Simulation summary

Crystal; Symmetry; Theory; Result
Ni6FeMo; P-6m2, No. 187; r²SCAN; "mass density 9.30 g/cm³; decomposition energy ΔEd (compound minus competing phases) 75 meV/atom; E_coh 4.79 eV/atom; electronic DOS g(EF) 0.69 per eV per atom"
VTiO4; P2/c, No. 13; r²SCAN+U; magnetic moment per atom 0.17 Bohr magnetons per atom